First-principles data

crystal & case & theory & remark & maximum kinetic energy of any recoiling slab atom [eV] \\
\hline
monolayer of MoS2 & one impact of a neutral 25 eV N atom, incident along the normal, on a line that passes 1.44 Å from S at the top and 1.89 Å from S at the top, slab at 0 K & RPBE molecular dynamics & not checked against measurements; one trajectory, not a mean & 2.02 \\